Simulation summary

rock-salt HfC (space group Fm-3m), Na substituting for Hf, 1 in 16 by vdW-DF3-opt1 → substitution energy 7.19 eV
tetragonal intermetallic Mg2In9Sn (space group P4/mmm), substitutional Cu impurity at the Mg site (Cu_Mg), 1 out of 4 by GGA-PBEsol (remark: doubtful) → substitution energy 0.79 eV
trigonal GeBi4Te7 (space group P-3m1), substitutional Er impurity at the Bi site (Er_Bi) (site 2 of 2), 1 out of 12 by rVV10 (remark: doubtful) → substitution energy -2.67 eV
hexagonal barium calcium sulfide BaCaS2 (space group P6_3/mmc), substitutional Na impurity at the Ca site (Na_Ca), 1 out of 8 by r²SCAN+SOC → substitution energy 3.99 eV